Calculated properties

solid Fe2(C4H8Se2)(CO)6 (C4H8Se2 has SMILES CC(C[Se-])C[Se-]), molecular crystal, space group Pnma, 4 formula units per primitive cell by rev-vdW-DF2 (remark: this method missed its lab check on differences between like compounds; melting and decomposition are ignored; this method overstates metal-organics' vapor pressures, on average over tenfold; this functional's sublimation energies depend on the pseudopotentials) → log10 of the vapor pressure in Pa (25 °C) -1.0, log10 of the vapor pressure in Pa (50 °C) 0.4, log10 of the vapor pressure in Pa (100 °C) 2.6, log10 of the vapor pressure in Pa (150 °C) 4.2, sublimation temperature at a vapor pressure of 1 Torr 362 K
solid Cr(C7H5F3)(C7H5N) (C7H5F3 has SMILES FC(F)(F)c1ccccc1, C7H5N has SMILES N#Cc1ccccc1), molecular crystal, space group P21/c, 4 formula units per primitive cell by r²SCAN-D4//rev-vdW-DF2 (remark: the same calculation in rev-vdW-DF2 missed its lab check on differences between like compounds; melting and decomposition are ignored; this method overstates metal-organics' vapor pressures, on average over tenfold) → log10 of the vapor pressure in Pa (25 °C) -1.5, log10 of the vapor pressure in Pa (75 °C) 1.0, log10 of the vapor pressure in Pa (125 °C) 2.9, log10 of the vapor pressure in Pa (175 °C) 4.3, sublimation temperature at a vapor pressure of 1 Torr 376 K
solid Ga(iPr-guan)3, molecular crystal, space group P-1, 2 formula units per primitive cell, hypothetical packing copied from the In analogue by PBE0-D4//rev-vdW-DF2 (remark: the same calculation in rev-vdW-DF2 missed its lab check on differences between like compounds; melting and decomposition are ignored; this method overstates metal-organics' vapor pressures, on average over tenfold) → log10 of the vapor pressure in Pa (25 °C) -3.1, log10 of the vapor pressure in Pa (175 °C) 3.8, log10 of the vapor pressure in Pa (225 °C) 5.1, log10 of the vapor pressure in Pa (275 °C) 6.2, sublimation temperature at a vapor pressure of 1 Torr 399 K